DFT results

Within r²SCAN+rVV10 with HSE06 band edges, the CaSO4 (001)/ZnO (10-10) heterointerface is found to have a valence-band edge of the film above that of the substrate of -1.73 eV and a conduction-band edge of the film above that of the substrate of 3.97 eV.